DFT results

According to r2SCAN, orthorhombic Fe₂RhIr₃ (Cmcm) has a N(E_F) with SOC of 0.60 per eV per atom and an E_coh (SOC) of 5.73 eV/atom.
According to r²SCAN+U, monoclinic Rb₂NiAuO₄ (Cm) has a distance to the convex hull of 7 meV/atom, a ρ of 4.93 g cm⁻³ and a heat of formation with spin-orbit effects included of -1.103 eV/atom.
At the r²SCAN+rVV10 level, rhombohedral BiAuIn₄Se₈ (R3m) shows an average Bader charge of Bi of 1.16 e, an average Bader charge of Au of 0.08 e, an average Bader charge of In of 1.22 e and an average Bader charge of Se of -0.77 e.
According to r2SCAN, Gd4TiO4Te4 (C2/m) has a d_NN(Ti–O) of 1.94 angstrom, a d_NN(Gd–O) of 2.26 angstrom, a d_NN(Ti–Te) of 2.84 angstrom and a d_NN(Gd–Te) of 3.20 angstrom.
At the r2SCAN level, monoclinic Ba₂HIO₆ (Cm) shows a Bader volume averaged over Ba sites of 23.4 Å3, a Bader volume averaged over H sites of 2.3 Å3, a Bader volume averaged over I sites of 8.5 Å3 and a Bader volume averaged over O sites of 15.0 Å3.
According to r2SCAN, orthorhombic TlY₂PuO₈ (Cmmm) has a separation of the two highest valence bands in the VBM spin channel of 0.10 eV.
According to r2SCAN, Pb2TiO(AsO4)2 (P21/c) has a CBM effective mass of 3.10 mₑ.
According to r2SCAN, YHfAl4 (F-43m) has a ΔE_f of -0.50 eV/atom.
According to r2SCAN, tetragonal Ca₅Cu₂Cd (I4/mcm) has a real relative permittivity (n² − k²) at 633 nm of -11 and an imaginary permittivity ε″ at 633 nm of 8.1.
At the r2SCAN level, cubic LaMnAl₃ (Pm3̄m) (remark: metallic, and in good metals electrons carry most of the heat) shows a B/G of 1.26, a longitudinal speed of sound of 5.52 km s⁻¹, a v_t of 3.43 km s⁻¹, an average sound speed v_avg of 3.78 km s⁻¹, a Debye temperature θ_D of 413 K and a minimum lattice thermal conductivity of 0.93 W m⁻¹ K⁻¹.
According to r2SCAN, Gd3AlO6 (Cmc21) has a net spin moment of 0.00 μ_B/atom.
According to r2SCAN, cubic Ba₂PdCmO₆ (Fm3̄m) has a reflectance at a wavelength of 450 nm of 19 %, a reflectance at a wavelength of 550 nm of 11 %, a reflectance at a wavelength of 633 nm of 11 % and a reflectance at a wavelength of 650 nm of 12 %.
According to r²SCAN+rVV10, monoclinic KNaPaTe₃ (P2₁/m) has a CBM effective mass of 40.00 mₑ.
According to r²SCAN+rVV10, monoclinic RhZrTe₂ (P2₁/c) has a DOS at the Fermi level of 0.69 per eV per atom.
According to r2SCAN, trigonal BaCaMgF₆ (P3̄1c) has a d_NN(Mg–F) of 2.00 angstrom, a d_NN(Ca–F) of 2.24 angstrom and a d_NN(Ba–F) of 2.62 angstrom.
According to r2SCAN, Th3AgC (Cmcm) has an average Bader charge of Th of 1.19 e, an average Bader charge of Ag of -1.48 e and an average Bader charge of C of -2.10 e.